Calculated properties

Compound  Symmetry  Theory  Energy of mixing from AgAlSe2 and AgGaSe2 in the P3m1 structure [meV/atom]
Ag3Al2GaSe6  #157  HSE06  0.505